Relaxed structures from a DFT study of C at the Σ5 (310)[001] symmetric tilt grain boundary in bcc Ta

They can include metastable forms and reference structures, such as a clean host or a free molecule. Learned potentials proposed many of the starting structures, and made any amorphous part.

A slab (CTa151, net moment 0.4 μB), relaxed in r2SCAN with the first 24 atoms held:
152
Lattice="9.9145 0 0 -3.3048 10.4508 0 0 0 38.6" pbc="T T F"
Ta 3.282 4.238 17.803
Ta -0.467 4.982 17.841
Ta 1.629 9.464 17.803
Ta -2.119 10.208 17.841
Ta 0.947 2.612 18.764
Ta -0.705 7.838 18.764
Ta 3.464 1.256 19.032
Ta 8.037 2.838 19.034
Ta 1.811 6.482 19.032
Ta 6.385 8.064 19.034
Ta 6.165 0.733 19.792
Ta 5.338 3.345 19.808
Ta 4.513 5.958 19.792
Ta 3.685 8.571 19.808
Ta 8.867 0.224 20.561
Ta 2.639 3.868 20.572
Ta 7.214 5.449 20.561
Ta 0.987 9.093 20.572
Ta 0.122 5.22 20.834
Ta -1.531 10.446 20.834
Ta 4.119 1.629 21.799
Ta 0.365 2.369 21.759
Ta 2.466 6.854 21.799
Ta -1.287 7.594 21.759
Ta 3.003 1.96 6.48
Ta 6.032 1.974 6.515
Ta 1.131 7.152 6.516
Ta -0.413 5.105 7.321
Ta 2.952 5.168 7.303
Ta 1.208 10.232 7.293
Ta -2.11 10.397 7.348
Ta 6.064 5.101 7.414
C 4.572 6.646 7.414
Ta 4.583 10.442 7.376
Ta 3.012 8.069 8.202
Ta 6.06 8.092 8.162
Ta 1.194 2.9 8.256
Ta 7.877 2.945 8.255
Ta -0.496 8.164 8.308
Ta 4.509 2.948 8.404
Ta 2.862 0.814 9.34
Ta 6.197 0.817 9.338
Ta 7.814 6.034 9.311
Ta 1.243 6.052 9.323
Ta 9.496 0.795 9.367
Ta 4.509 6.012 9.591
Ta 2.838 3.929 10.437
Ta -0.423 3.965 10.365
Ta 6.221 3.956 10.412
Ta -2.076 9.174 10.353
Ta 1.226 9.191 10.398
Ta 4.537 9.165 10.361
Ta 1.224 1.851 11.444
Ta -0.427 7.088 11.427
Ta 4.531 1.838 11.477
Ta 7.839 1.86 11.458
Ta 2.839 7.105 11.484
Ta 6.211 7.11 11.479
Ta 1.204 4.975 12.487
Ta 4.54 4.985 12.519
Ta 7.842 4.982 12.515
Ta -0.441 10.196 12.474
Ta 2.899 10.201 12.486
Ta 6.179 10.204 12.504
Ta -0.431 2.893 13.541
Ta 2.841 2.861 13.541
Ta 6.203 2.892 13.545
Ta -2.08 8.124 13.543
Ta 1.192 8.093 13.524
Ta 4.542 8.123 13.549
Ta 4.586 0.76 14.544
Ta 1.191 0.758 14.56
Ta 7.832 0.829 14.649
Ta -0.465 5.984 14.554
Ta 2.933 5.988 14.564
Ta 6.182 6.057 14.66
Ta 4.608 3.943 15.505
Ta 2.953 9.164 15.503
Ta 1.22 3.932 15.671
Ta 7.8 3.907 15.7
Ta 6.145 9.137 15.693
Ta -0.428 9.162 15.668
Ta 2.914 1.725 16.489
Ta 1.257 6.954 16.489
Ta -0.471 1.852 16.626
Ta -2.125 7.08 16.624
Ta 5.921 1.942 17.059
Ta 4.271 7.167 17.06
Ta 6.279 5.027 17.747
Ta 4.626 10.252 17.745
Ta 7.114 2.417 21.85
Ta 5.461 7.643 21.85
Ta 5.103 4.556 22.54
Ta 3.45 9.782 22.54
Ta -1.293 4.474 22.977
Ta -2.945 9.699 22.977
Ta 2.091 4.341 23.108
Ta 0.439 9.566 23.108
Ta 2.059 1.326 23.934
Ta 8.629 1.302 23.901
Ta 6.976 6.528 23.901
Ta 0.407 6.551 23.935
Ta 5.442 1.326 24.101
Ta 3.789 6.551 24.1
Ta 0.371 3.379 25.045
Ta 7.01 3.449 24.959
Ta -1.281 8.604 25.045
Ta 5.358 8.675 24.959
Ta 3.762 3.381 25.056
Ta 2.11 8.607 25.056
Ta 0.399 0.291 26.047
Ta -1.253 5.517 26.047
Ta 3.681 0.252 26.077
Ta 7.026 0.287 26.062
Ta 2.029 5.478 26.077
Ta 5.374 5.513 26.062
Ta 2.052 2.365 27.099
Ta 5.369 2.369 27.085
Ta 8.66 2.378 27.09
Ta 0.399 7.59 27.099
Ta 3.717 7.594 27.085
Ta 7.007 7.603 27.09
Ta 0.402 4.466 28.147
Ta 3.705 4.476 28.145
Ta 7.01 4.481 28.127
Ta -1.25 9.692 28.147
Ta 2.052 9.701 28.145
Ta 5.358 9.706 28.127
Ta 0.4 1.333 29.231
Ta 3.705 1.328 29.244
Ta 7.013 1.341 29.244
Ta -1.252 6.559 29.231
Ta 2.053 6.553 29.244
Ta 5.361 6.566 29.244
Ta 2.054 3.425 30.246
Ta 5.358 3.431 30.231
Ta 8.663 3.431 30.244
Ta 0.401 8.651 30.246
Ta 3.705 8.656 30.231
Ta 7.01 8.657 30.244
Ta 2.054 0.36 31.311
Ta 5.36 0.362 31.308
Ta 8.657 0.368 31.308
Ta 0.402 5.585 31.311
Ta 3.707 5.587 31.308
Ta 7.005 5.593 31.308
Ta 0.402 2.456 32.102
Ta 3.711 2.462 32.103
Ta 7.004 2.471 32.101
Ta -1.251 7.681 32.102
Ta 2.059 7.688 32.103
Ta 5.352 7.696 32.101

A slab (Ta151, net moment 0.7 μB), relaxed in r2SCAN with the first 24 atoms held:
151
Lattice="9.9145 0 0 -3.3048 10.4508 0 0 0 38.6" pbc="T T F"
Ta 3.282 4.238 17.803
Ta -0.467 4.982 17.84
Ta 1.629 9.464 17.803
Ta -2.119 10.208 17.84
Ta 0.947 2.612 18.764
Ta -0.706 7.838 18.764
Ta 3.464 1.256 19.032
Ta 8.037 2.838 19.034
Ta 1.811 6.482 19.032
Ta 6.385 8.063 19.034
Ta 6.165 0.733 19.792
Ta 5.338 3.345 19.808
Ta 4.513 5.958 19.792
Ta 3.685 8.571 19.808
Ta 8.866 0.224 20.561
Ta 2.639 3.868 20.572
Ta 7.214 5.449 20.561
Ta 0.987 9.093 20.572
Ta 0.122 5.22 20.834
Ta -1.531 10.446 20.834
Ta 4.119 1.629 21.799
Ta 0.365 2.369 21.759
Ta 2.466 6.854 21.799
Ta -1.288 7.594 21.759
Ta 2.964 1.912 6.501
Ta 6.035 1.924 6.514
Ta 1.216 7.133 6.52
Ta -0.39 5.118 7.319
Ta 1.217 10.215 7.326
Ta 2.778 5.005 7.354
Ta -2.127 10.365 7.38
Ta 4.558 10.384 7.386
Ta 6.204 4.964 7.451
Ta 1.17 2.897 8.291
Ta 7.878 2.927 8.258
Ta 2.895 8.146 8.295
Ta -0.464 8.158 8.312
Ta 6.179 8.2 8.265
Ta 4.508 2.929 8.391
Ta 1.215 6.06 9.343
Ta 4.543 6.067 9.315
Ta 7.824 6.056 9.317
Ta 2.854 0.824 9.361
Ta 6.191 0.833 9.363
Ta 9.483 0.801 9.393
Ta -0.429 3.967 10.392
Ta 2.868 3.97 10.405
Ta 6.193 3.997 10.372
Ta -2.084 9.181 10.385
Ta 1.223 9.192 10.418
Ta 4.522 9.188 10.355
Ta -0.432 7.087 11.443
Ta 2.872 7.093 11.441
Ta 6.179 7.101 11.424
Ta 1.224 1.862 11.466
Ta 4.525 1.864 11.479
Ta 7.828 1.875 11.473
Ta 1.215 4.983 12.482
Ta 4.54 4.989 12.513
Ta 7.829 4.993 12.51
Ta -0.444 10.201 12.487
Ta 2.894 10.209 12.495
Ta 6.169 10.211 12.515
Ta -0.434 2.901 13.549
Ta 2.844 2.874 13.537
Ta 6.196 2.904 13.543
Ta -2.089 8.123 13.54
Ta 1.196 8.092 13.525
Ta 4.538 8.12 13.526
Ta 4.585 0.767 14.548
Ta 2.935 5.994 14.547
Ta 1.188 0.762 14.564
Ta -0.466 5.989 14.554
Ta 6.178 6.06 14.646
Ta 7.828 0.834 14.652
Ta 4.61 3.944 15.507
Ta 2.954 9.163 15.502
Ta 1.224 3.938 15.669
Ta 7.796 3.912 15.698
Ta 6.141 9.134 15.692
Ta -0.428 9.162 15.672
Ta 2.912 1.725 16.492
Ta 1.26 6.95 16.489
Ta -0.473 1.853 16.626
Ta -2.125 7.081 16.622
Ta 5.922 1.941 17.062
Ta 4.268 7.167 17.06
Ta 6.281 5.029 17.749
Ta 4.626 10.25 17.746
Ta 7.114 2.417 21.85
Ta 5.461 7.642 21.85
Ta 5.103 4.556 22.54
Ta 3.45 9.782 22.539
Ta -1.293 4.474 22.977
Ta -2.945 9.699 22.977
Ta 2.091 4.341 23.108
Ta 0.438 9.566 23.108
Ta 2.059 1.326 23.934
Ta 8.629 1.302 23.901
Ta 6.976 6.528 23.901
Ta 0.406 6.552 23.935
Ta 5.441 1.326 24.1
Ta 3.789 6.551 24.101
Ta 0.371 3.378 25.045
Ta 7.01 3.449 24.959
Ta -1.281 8.604 25.045
Ta 5.357 8.675 24.959
Ta 3.762 3.381 25.056
Ta 2.109 8.607 25.056
Ta 0.399 0.291 26.047
Ta -1.254 5.517 26.047
Ta 3.681 0.252 26.077
Ta 7.026 0.287 26.062
Ta 2.028 5.478 26.077
Ta 5.373 5.513 26.062
Ta 2.051 2.365 27.099
Ta 5.369 2.369 27.085
Ta 8.659 2.378 27.09
Ta 0.399 7.59 27.099
Ta 3.716 7.594 27.085
Ta 7.007 7.603 27.09
Ta 0.402 4.466 28.147
Ta 3.704 4.476 28.145
Ta 7.01 4.481 28.127
Ta -1.25 9.692 28.147
Ta 2.052 9.701 28.145
Ta 5.357 9.706 28.127
Ta 0.4 1.333 29.231
Ta 3.705 1.328 29.244
Ta 7.013 1.341 29.244
Ta -1.253 6.559 29.231
Ta 2.052 6.553 29.244
Ta 5.361 6.566 29.244
Ta 2.054 3.425 30.246
Ta 5.357 3.43 30.231
Ta 8.662 3.431 30.244
Ta 0.401 8.65 30.246
Ta 3.705 8.656 30.231
Ta 7.01 8.656 30.244
Ta 2.054 0.36 31.311
Ta 5.359 0.362 31.308
Ta 8.657 0.368 31.308
Ta 0.402 5.585 31.311
Ta 3.707 5.587 31.308
Ta 7.004 5.593 31.308
Ta 0.401 2.456 32.102
Ta 3.711 2.462 32.103
Ta 7.004 2.471 32.101
Ta -1.251 7.681 32.102
Ta 2.058 7.688 32.103
Ta 5.351 7.696 32.101

A slab (CTa152, net moment 0.8 μB), relaxed in r2SCAN with the first 24 atoms held:
153
Lattice="9.9145 0 0 -3.3048 10.4508 0 0 0 38.6" pbc="T T F"
Ta 3.282 4.238 17.803
Ta -0.467 4.982 17.841
Ta 1.629 9.464 17.803
Ta -2.119 10.208 17.841
Ta 0.947 2.612 18.764
Ta -0.705 7.838 18.764
Ta 3.464 1.256 19.032
Ta 8.037 2.838 19.034
Ta 1.811 6.482 19.032
Ta 6.385 8.064 19.034
Ta 6.165 0.733 19.792
Ta 5.338 3.345 19.808
Ta 4.513 5.958 19.792
Ta 3.685 8.571 19.808
Ta 8.867 0.224 20.561
Ta 2.639 3.868 20.572
Ta 7.214 5.449 20.561
Ta 0.987 9.093 20.572
Ta 0.122 5.22 20.834
Ta -1.531 10.446 20.834
Ta 4.119 1.629 21.799
Ta 0.365 2.369 21.759
Ta 2.466 6.854 21.799
Ta -1.287 7.594 21.759
Ta 2.978 1.94 6.494
Ta 6.051 1.917 6.512
Ta 4.399 7.143 6.512
Ta 1.325 7.166 6.494
Ta 2.842 5.013 7.306
Ta -0.447 5.161 7.316
Ta 1.19 10.239 7.306
Ta -2.1 10.386 7.316
Ta 6.192 5.052 7.373
Ta 4.54 10.277 7.373
Ta 7.87 2.916 8.229
Ta 6.217 8.141 8.229
Ta 1.173 2.905 8.271
Ta -0.479 8.13 8.271
Ta 4.516 2.925 8.397
Ta 2.863 8.15 8.397
Ta 2.854 0.812 9.342
Ta 9.487 0.799 9.344
Ta 1.201 6.037 9.343
Ta 7.834 6.024 9.344
Ta 6.196 0.845 9.357
Ta 4.544 6.071 9.357
Ta -0.426 3.952 10.37
Ta 2.861 3.961 10.42
Ta 6.197 3.97 10.394
Ta -2.079 9.178 10.37
Ta 1.209 9.186 10.42
Ta 4.544 9.196 10.394
Ta 1.222 1.853 11.441
Ta -0.43 7.078 11.441
Ta 4.523 1.858 11.475
Ta 7.836 1.867 11.465
Ta 2.87 7.083 11.475
Ta 6.184 7.093 11.465
Ta 1.204 4.973 12.488
Ta 4.548 4.988 12.497
Ta 7.835 4.983 12.511
Ta -0.449 10.198 12.487
Ta 2.895 10.213 12.497
Ta 6.182 10.208 12.511
Ta -0.431 2.893 13.544
Ta 2.844 2.866 13.531
Ta 6.196 2.901 13.543
Ta -2.083 8.118 13.543
Ta 1.191 8.092 13.531
Ta 4.543 8.127 13.543
Ta 4.588 0.766 14.546
Ta 2.935 5.991 14.546
Ta 1.188 0.758 14.562
Ta -0.464 5.983 14.563
Ta 7.831 0.831 14.653
Ta 6.178 6.056 14.653
Ta 4.608 3.941 15.508
Ta 2.955 9.166 15.508
Ta 1.225 3.933 15.668
Ta 7.797 3.907 15.696
Ta 6.145 9.133 15.696
Ta -0.427 9.159 15.668
Ta 2.914 1.725 16.49
Ta 1.262 6.95 16.49
Ta -0.471 1.852 16.626
Ta -2.124 7.077 16.626
Ta 5.922 1.941 17.059
Ta 4.269 7.166 17.059
Ta 6.279 5.027 17.746
Ta 4.626 10.252 17.746
Ta 7.112 2.415 21.85
Ta 5.46 7.642 21.85
Ta 5.103 4.555 22.539
Ta 3.453 9.781 22.543
Ta -1.293 4.469 22.975
Ta -2.944 9.694 22.975
Ta 2.089 4.341 23.106
Ta 0.441 9.565 23.11
Ta 2.056 1.319 23.934
Ta 8.633 1.296 23.899
Ta 0.405 6.549 23.939
Ta 6.978 6.526 23.901
Ta 5.437 1.325 24.102
Ta 3.788 6.55 24.1
Ta 0.37 3.373 25.043
Ta 3.759 3.373 25.045
Ta 7.017 3.441 24.95
Ta -1.281 8.597 25.046
Ta 5.363 8.667 24.957
Ta 2.109 8.598 25.057
Ta 3.679 0.24 26.071
Ta 0.399 0.284 26.051
Ta 7.032 0.274 26.054
Ta -1.247 5.515 26.051
Ta 2.026 5.476 26.081
Ta 5.376 5.509 26.05
Ta 2.046 2.357 27.094
Ta 5.373 2.362 27.076
Ta 8.669 2.368 27.088
Ta 0.4 7.58 27.109
Ta 3.718 7.582 27.088
Ta 7.012 7.593 27.098
Ta 3.682 4.483 28.128
Ta 7.039 4.488 28.11
Ta 2.054 9.674 28.142
Ta 5.368 9.696 28.134
Ta 0.403 4.474 28.163
Ta -1.251 9.681 28.154
Ta 0.408 1.337 29.244
Ta 3.695 1.295 29.219
Ta 7.03 1.313 29.215
Ta 5.367 6.547 29.232
Ta 2.048 6.548 29.281
Ta -1.244 6.555 29.269
Ta 5.362 3.379 30.023
Ta 0.405 8.647 30.248
Ta 3.705 8.642 30.232
Ta 2.067 3.419 30.259
Ta 8.656 3.422 30.259
Ta 7.019 8.651 30.255
Ta 2.073 0.354 31.309
Ta 5.365 0.354 31.292
Ta 8.646 0.361 31.294
Ta 0.403 5.575 31.339
Ta 3.839 5.493 31.375
Ta 6.876 5.501 31.385
Ta 0.406 2.443 32.095
Ta -1.242 7.683 32.103
Ta 2.066 7.693 32.106
Ta 5.348 7.753 32.1
Ta 3.837 2.556 32.158
Ta 6.887 2.563 32.157
C 5.359 4.104 32.198

A slab (CTa152, net moment 0.8 μB), relaxed in r2SCAN with the first 24 atoms held:
153
Lattice="9.9145 0 0 -3.3048 10.4508 0 0 0 38.6" pbc="T T F"
Ta 3.282 4.238 17.803
Ta -0.467 4.982 17.841
Ta 1.629 9.464 17.803
Ta -2.119 10.208 17.841
Ta 0.947 2.612 18.764
Ta -0.705 7.838 18.764
Ta 3.464 1.256 19.032
Ta 8.037 2.838 19.034
Ta 1.811 6.482 19.032
Ta 6.385 8.064 19.034
Ta 6.165 0.733 19.792
Ta 5.338 3.345 19.808
Ta 4.513 5.958 19.792
Ta 3.685 8.571 19.808
Ta 8.867 0.224 20.561
Ta 2.639 3.868 20.572
Ta 7.214 5.449 20.561
Ta 0.987 9.093 20.572
Ta 0.122 5.22 20.834
Ta -1.531 10.446 20.834
Ta 4.119 1.629 21.799
Ta 0.365 2.369 21.759
Ta 2.466 6.854 21.799
Ta -1.287 7.594 21.759
Ta 3.009 1.92 6.381
Ta 1.302 7.295 6.415
Ta 6.047 1.962 6.479
Ta 4.436 7.267 6.451
Ta 2.855 5.051 6.776
Ta 1.183 0.019 7.298
Ta 6.223 5.092 7.313
Ta -0.408 5.197 7.273
Ta 1.204 10.291 7.297
Ta 4.546 10.299 7.359
Ta 7.862 2.947 8.213
Ta 1.317 2.999 8.25
Ta -0.51 8.167 8.229
Ta 6.262 8.174 8.204
Ta 4.459 2.99 8.384
Ta 2.864 8.186 8.353
C 2.862 4.555 8.734
Ta 4.457 6 9.241
Ta 2.859 0.833 9.345
Ta 9.481 0.838 9.331
Ta 6.204 0.863 9.338
Ta 1.278 6.005 9.258
Ta 7.843 6.036 9.306
Ta -0.426 3.967 10.348
Ta 6.202 3.994 10.386
Ta -2.077 9.186 10.355
Ta 1.205 9.167 10.389
Ta 4.547 9.184 10.355
Ta 2.862 3.862 10.69
Ta 7.834 1.883 11.45
Ta -0.431 7.081 11.409
Ta 6.175 7.101 11.421
Ta 1.178 1.81 11.464
Ta 4.568 1.828 11.479
Ta 2.876 7.077 11.454
Ta 1.167 4.995 12.532
Ta 4.586 5.009 12.546
Ta 7.833 4.997 12.495
Ta -0.439 10.185 12.481
Ta 2.896 10.202 12.473
Ta 6.177 10.198 12.491
Ta -2.082 8.115 13.52
Ta 1.192 8.088 13.514
Ta 4.54 8.13 13.519
Ta -0.443 2.892 13.552
Ta 2.849 2.857 13.555
Ta 6.205 2.9 13.551
Ta 4.592 0.756 14.548
Ta 1.186 0.748 14.564
Ta 7.83 0.831 14.642
Ta -0.469 5.989 14.563
Ta 2.936 5.995 14.558
Ta 6.183 6.063 14.652
Ta 4.614 3.942 15.518
Ta 2.956 9.168 15.5
Ta 1.218 3.934 15.678
Ta 7.799 3.906 15.694
Ta 6.142 9.132 15.687
Ta -0.428 9.15 15.659
Ta 2.91 1.722 16.491
Ta 1.262 6.955 16.489
Ta -0.476 1.847 16.629
Ta -2.124 7.081 16.624
Ta 5.926 1.936 17.058
Ta 4.267 7.169 17.057
Ta 6.28 5.028 17.747
Ta 4.625 10.248 17.746
Ta 7.113 2.417 21.85
Ta 5.461 7.642 21.85
Ta 5.102 4.556 22.539
Ta 3.451 9.781 22.54
Ta -1.293 4.474 22.977
Ta -2.945 9.699 22.977
Ta 2.091 4.341 23.108
Ta 0.439 9.566 23.108
Ta 2.059 1.326 23.934
Ta 8.629 1.302 23.901
Ta 6.976 6.527 23.901
Ta 0.407 6.551 23.935
Ta 5.441 1.326 24.1
Ta 3.789 6.551 24.101
Ta 0.371 3.378 25.045
Ta 7.01 3.449 24.959
Ta -1.281 8.604 25.045
Ta 5.357 8.675 24.959
Ta 3.762 3.381 25.056
Ta 2.109 8.607 25.056
Ta 0.399 0.291 26.047
Ta -1.254 5.517 26.047
Ta 3.681 0.252 26.077
Ta 7.026 0.287 26.062
Ta 2.028 5.478 26.077
Ta 5.374 5.513 26.062
Ta 2.051 2.365 27.099
Ta 5.369 2.369 27.085
Ta 8.659 2.378 27.09
Ta 0.399 7.59 27.099
Ta 3.717 7.594 27.085
Ta 7.007 7.603 27.09
Ta 0.402 4.466 28.147
Ta 3.704 4.476 28.145
Ta 7.01 4.481 28.127
Ta -1.25 9.692 28.147
Ta 2.052 9.701 28.145
Ta 5.357 9.706 28.127
Ta 0.4 1.333 29.231
Ta 3.705 1.328 29.244
Ta 7.013 1.341 29.244
Ta -1.253 6.559 29.231
Ta 2.052 6.553 29.244
Ta 5.361 6.566 29.244
Ta 2.054 3.425 30.246
Ta 5.358 3.431 30.231
Ta 8.662 3.431 30.244
Ta 0.401 8.651 30.246
Ta 3.705 8.656 30.231
Ta 7.01 8.657 30.244
Ta 2.054 0.36 31.311
Ta 5.359 0.362 31.308
Ta 8.657 0.368 31.308
Ta 0.402 5.585 31.311
Ta 3.707 5.587 31.308
Ta 7.004 5.593 31.308
Ta 0.401 2.456 32.102
Ta 3.711 2.462 32.103
Ta 7.004 2.471 32.101
Ta -1.251 7.681 32.102
Ta 2.058 7.688 32.103
Ta 5.351 7.696 32.101

A slab (Ta152, net moment 0.8 μB), relaxed in r2SCAN with the first 24 atoms held:
152
Lattice="9.9145 0 0 -3.3048 10.4508 0 0 0 38.6" pbc="T T F"
Ta 3.282 4.238 17.803
Ta -0.467 4.982 17.841
Ta 1.629 9.464 17.803
Ta -2.119 10.208 17.841
Ta 0.947 2.612 18.764
Ta -0.705 7.838 18.764
Ta 3.464 1.256 19.032
Ta 8.037 2.838 19.034
Ta 1.811 6.482 19.032
Ta 6.385 8.064 19.034
Ta 6.165 0.733 19.792
Ta 5.338 3.345 19.808
Ta 4.513 5.958 19.792
Ta 3.685 8.571 19.808
Ta 8.867 0.224 20.561
Ta 2.639 3.868 20.572
Ta 7.214 5.449 20.561
Ta 0.987 9.093 20.572
Ta 0.122 5.22 20.834
Ta -1.531 10.446 20.834
Ta 4.119 1.629 21.799
Ta 0.365 2.369 21.759
Ta 2.466 6.854 21.799
Ta -1.287 7.594 21.759
Ta 2.979 1.94 6.492
Ta 6.052 1.917 6.51
Ta 4.4 7.145 6.51
Ta 1.326 7.165 6.492
Ta 2.844 5.014 7.304
Ta -0.447 5.16 7.314
Ta 1.191 10.239 7.303
Ta -2.101 10.388 7.314
Ta 6.193 5.054 7.371
Ta 4.541 10.28 7.371
Ta 7.87 2.917 8.228
Ta 6.218 8.142 8.229
Ta 1.175 2.905 8.268
Ta -0.479 8.13 8.267
Ta 4.517 2.926 8.394
Ta 2.865 8.151 8.394
Ta 2.855 0.813 9.34
Ta 9.487 0.801 9.343
Ta 1.202 6.038 9.341
Ta 7.835 6.025 9.342
Ta 6.197 0.846 9.355
Ta 4.544 6.072 9.356
Ta -0.425 3.953 10.368
Ta 2.862 3.962 10.418
Ta 6.198 3.971 10.392
Ta -2.078 9.178 10.368
Ta 1.209 9.187 10.418
Ta 4.545 9.196 10.392
Ta 1.224 1.853 11.439
Ta -0.429 7.079 11.44
Ta 4.524 1.858 11.474
Ta 7.837 1.868 11.463
Ta 2.871 7.084 11.474
Ta 6.185 7.094 11.463
Ta 1.205 4.973 12.486
Ta 4.548 4.988 12.496
Ta 7.836 4.983 12.509
Ta -0.448 10.198 12.486
Ta 2.896 10.213 12.495
Ta 6.184 10.208 12.509
Ta -0.43 2.893 13.542
Ta 2.844 2.866 13.53
Ta 6.196 2.902 13.542
Ta -2.083 8.118 13.543
Ta 1.192 8.092 13.529
Ta 4.544 8.127 13.542
Ta 4.588 0.766 14.544
Ta 2.936 5.991 14.546
Ta 1.189 0.758 14.561
Ta -0.464 5.984 14.562
Ta 7.832 0.831 14.65
Ta 6.178 6.057 14.652
Ta 4.609 3.941 15.507
Ta 2.955 9.167 15.507
Ta 1.226 3.933 15.668
Ta 7.797 3.907 15.696
Ta 6.145 9.133 15.696
Ta -0.427 9.159 15.667
Ta 2.915 1.724 16.489
Ta 1.261 6.95 16.489
Ta -0.471 1.852 16.625
Ta -2.124 7.078 16.626
Ta 5.924 1.939 17.057
Ta 4.268 7.166 17.06
Ta 6.279 5.026 17.746
Ta 4.627 10.252 17.746
Ta 7.114 2.417 21.85
Ta 5.461 7.643 21.85
Ta 5.103 4.556 22.539
Ta 3.45 9.782 22.54
Ta -1.293 4.474 22.977
Ta -2.945 9.7 22.977
Ta 2.091 4.341 23.108
Ta 0.439 9.567 23.108
Ta 2.059 1.327 23.935
Ta 8.629 1.303 23.901
Ta 6.976 6.528 23.901
Ta 0.407 6.552 23.935
Ta 5.442 1.326 24.101
Ta 3.789 6.552 24.101
Ta 0.371 3.379 25.046
Ta 7.01 3.45 24.959
Ta -1.281 8.604 25.045
Ta 5.358 8.675 24.959
Ta 3.762 3.382 25.056
Ta 2.11 8.607 25.056
Ta 0.399 0.292 26.048
Ta -1.253 5.517 26.048
Ta 3.681 0.253 26.077
Ta 7.026 0.288 26.062
Ta 2.029 5.478 26.077
Ta 5.374 5.513 26.062
Ta 2.052 2.366 27.099
Ta 5.369 2.369 27.085
Ta 8.66 2.378 27.09
Ta 0.399 7.591 27.099
Ta 3.717 7.595 27.085
Ta 7.007 7.604 27.09
Ta 0.402 4.467 28.147
Ta 3.705 4.476 28.145
Ta 7.01 4.481 28.127
Ta -1.25 9.692 28.147
Ta 2.053 9.702 28.145
Ta 5.358 9.707 28.127
Ta 0.4 1.334 29.231
Ta 3.705 1.328 29.244
Ta 7.014 1.341 29.244
Ta -1.252 6.559 29.231
Ta 2.053 6.554 29.244
Ta 5.361 6.567 29.244
Ta 2.054 3.426 30.246
Ta 5.358 3.431 30.232
Ta 8.663 3.432 30.244
Ta 0.402 8.651 30.246
Ta 3.706 8.657 30.232
Ta 7.01 8.657 30.244
Ta 2.055 0.36 31.311
Ta 5.36 0.362 31.309
Ta 8.657 0.369 31.309
Ta 0.402 5.586 31.311
Ta 3.707 5.588 31.309
Ta 7.005 5.594 31.309
Ta 0.402 2.456 32.102
Ta 3.711 2.463 32.104
Ta 7.004 2.472 32.101
Ta -1.25 7.682 32.102
Ta 2.059 7.688 32.104
Ta 5.352 7.697 32.101
